Crystal	Space group	Theory	Remark	Energy relative to the composition-weighted average of BaO and BaSe in their Fm-3m forms [meV/atom]
tetragonal Ba2 O1 Se1	P4/mmm, No. 123	DFT (PBEsol)	doubtful: the cell and its end members may not have kept one structure	314